We ran r²SCAN molecular dynamics on the recoil ejection of Cu from the surface of clean Cu(111) surface after addition of 13.7 O/nm² (kick along the outward normal to the Cu atom, which has 4 Cu-Cu and 2 Cu-O bonds to the surface and lies 0.93 Å below the highest atom, 0.66 nm² cell at 0 K, one trajectory after a recoil of 7.974 eV) and found that its rise of the Cu (at 10.49 fs) is 0.50 Å, its rise of the Cu (at 22.53 fs) is 1.04 Å, its rise of the Cu (at 35.57 fs) is 1.57 Å, its rise of the Cu (at 47.34 fs) is 2.01 Å, its rise of the Cu (at 62.7 fs) is 2.55 Å and its rise of the Cu (at 79.8 fs) is 3.07 Å.
When a Ga atom (bonded to 4 O; 3.73 Å from the defect) at an O vacancy (charge 0; the missing O was bonded to 2 Ga and 1 Zn; nearest metals Ga at 1.4 Å, Ga at 1.6 Å, Zn at 2.4 Å, Ga at 3.1 Å and Ga at 3.3 Å) in amorphous Ga-Zn oxide (Ga:Zn = 2:1) is calculated with LAK on r²SCAN geometries (remark: such values missed their lab check; a learned potential made the glass), the quadrupole coupling C_Q of ⁷¹Ga is 22.0 MHz.
When Cᵢ diffusion in cubic NiSi₂ (Fm3̄m) (under 1 bar each of CH4 and H2, as if the solution stayed dilute and no compound formed) is calculated with r²SCAN+rVV10 + harmonic transition-state theory on rescaled r²SCAN geometries and vibrations (remark: not checked against measurements), the log10 of the permeability in atoms/(m s) (100 °C) is -37.5, the log10 of the permeability in atoms/(m s) (400 °C) is -8.2 and the log10 of the permeability in atoms/(m s) (800 °C) is 5.6.
When Mg-doped monoclinic Hf₀.₅Zr₀.₅O₂ (P21/c) with 3.12% of cation sites doped, charge-compensating O vacancies on 1.56% of O sites and uncompensated O vacancies on a further 1.56% (stress-free, one quasi-random Zr16Hf15MgO62 cell) is calculated with HSE06 on r²SCAN+rVV10 geometries (remark: not checked against measurements), the highest filled level relative to the polar Pca21 phase's (aligned at the anions) is -0.43 eV and the lowest empty level relative to the polar Pca21 phase's (aligned at the anions) is -0.23 eV.
We ran DD-PBE0 on HSE06 geometries on a fluorine-for-oxygen substitution complexed with a hafnium-for-silicon substitution (F(O)–Hf(Si)) in alpha-quartz SiO₂ (P3₂21) (charge 0, spin 1/2, about C1 symmetry, nucleus: O with 1 Si at 1.60 Å and 1 Hf at 1.92 Å, 3.55 Å from the atom with the most spin) (remark: this charge is never the stable one) and found that its isotropic ¹⁷O hyperfine coupling a is -9.29 MHz, its axial ¹⁷O hyperfine coupling b (A∥ = a + 2b) is -1.55 MHz, its quadrupole coupling eQVzz/h of ¹⁷O is -3.21 MHz and its net spin on the atom (in its Voronoi cell) is 0.026 electrons.
We ran r²SCAN+rVV10 on the ligand transfer F* + HI → I* + HF, which hands I to a top In atom (originally bonded to 6 F) on InF3(01-12) (1.17 nm² cell) (remark: not checked against measurements) and found that its adsorption energy before reaction (negative if bound) is -0.44 eV, its reaction energy (from the separated reactants to the separated products) is -0.60 eV, its reaction energy (from the separated reactants to the adsorbed products, before desorption) is -1.14 eV and its desorption energy of the gaseous product is 0.55 eV.
When the reaction RhCl(CO)2* → RhCl(CO)* + CO* on Si-terminated MnP-type RhSi(011) (axes b < a < c) precovered with 20.2 Rh per nm² (1.58 nm² cell) is calculated with optB88-vdW//rev-vdW-DF2 (remark: the same calculation in rev-vdW-DF2 missed its lab check on clean surfaces' barriers; the surface itself rearranges; the clean surface's value is doubtful), the energy of the transition state less that on the clean surface, both relative to the gas is -1.66 eV.
We ran DFT-HSE06 on a carbon-for-oxygen substitution (C(O)) in orthorhombic HfO₂ (Pca2₁) (on the O site with 4 Hf neighbours at a mean 2.18 Å, net spin 0 μB at charge +6 and 1 μB at charge +5, in a metastable form at charge +6) (remark: it has rearranged away from the named sites; one charge is never the lowest (negative U); an unsure charge correction; a lower structure may be missing) and found that its transition level above valence band (+6/+5) is 1.94 eV and its transition level below conduction band (+6/+5) is 4.15 eV.